DFT results

Within GW (G₀W₀@HSE06), VNbO5 (vanadium niobium oxide) (P4/nmm, No. 129) is found to have a calculated band gap of 3.50 eV. MgZrO3 (R32) was studied in DSH, where its calculated band gap equals 6.39 eV. Within r²SCAN, SnSiGe2 (Pmm2) (at 3 GPa) is found to have a calculated band gap of 0.00 eV. CsAuHgTe2 (cesium gold mercury telluride) (Cmme, No. 67) was studied in r²SCAN, where its calculated band gap equals 1.03 eV. Within r2SCAN+D3(BJ), ordered In0.5Ga0.5Te (P3m1, No. 156) ((0001) in-plane biaxial strain of +1.2%) is found to have a calculated band gap of 0.40 eV. Within r2SCAN+rVV10, ordered HgBr1.5I0.5 (Cm, No. 8) is found to have a calculated band gap of 1.98 eV. Within LDA, rocksalt InAs ((001) in-plane biaxial strain of +2%) is found to have a calculated band gap of 0.00 eV. Experiment gives unstrained InAs (phase not stated) a band gap of 0.36 eV (300 K, thermal band gap). BaScSiF (P4/nmm) (-1.5% biaxial strain in the (100) plane) was studied in evGW0@PBEsol, where its calculated band gap equals 1.79 eV. Within AM05, Li4ZnN2 (R-3m) is found to have a calculated band gap of 1.10 eV. Ba2CaPbTe4 (barium calcium lead telluride) (P2/m, No. 10) was studied in HSE06, where its calculated band gap equals 2.56 eV. Within HISS, ordered ScNiGe0.5Si0.5 (P-6m2, No. 187) is found to have a calculated band gap of 0.00 eV. Within mTASK, MoAgNi2 intermetallic (Pmm2, No. 25) is found to have a calculated band gap of 0.00 eV. InAl3P2Sb2 (Cm) was studied in RS-DDH, where its calculated band gap equals 1.55 eV. stannite-type CdCu2SiTe4 ((110) in-plane biaxial strain of +2%) was studied in evGW@r2SCAN, where its calculated band gap equals 0.71 eV. GaAlCuS3Br (Cm, No. 8) was studied in PBEsol, where its calculated band gap equals 1.16 eV. Within DD-r2SCANH+SOC, Ag2ScBO4 (I-4) is found to have a calculated band gap of 3.11 eV. NbInPb intermetallic (Cmcm, No. 63) (lattice parameters set to NbInSn values) was studied in HSE06, where its calculated band gap equals 0.00 eV. BaCd2 intermetallic (Fd-3m, No. 227) (lattice parameters set to BaIn2 values) was studied in HISS, where its calculated band gap equals 0.00 eV. ordered Sr0.5Ca1.5GeO4 (Pm, No. 6) (lattice parameters set to SrCa3Sn2O8 values) was studied in PBEsol+D3(BJ), where its calculated band gap equals 2.23 eV. Within HSE06, Zr2InS (R3m) is found to have a calculated band gap of 0.00 eV. Within MN12-SX, zinc-blende GaAs (F-43m) is found to have a calculated band gap of 1.23 eV. Measurements on it find a band gap of 1.4 eV (zincblende). Within TASK, AlBN2 (R3m, No. 160) (-1.5% uniaxial strain parallel to [0001]) is found to have a calculated band gap of 4.20 eV. Fe2Al intermetallic (P-3m1, No. 164) was studied in HSE06, where its calculated band gap equals 0.00 eV. Within LAK, Cu2CdGeS2Se2 (Fmm2) is found to have a calculated band gap of 0.75 eV.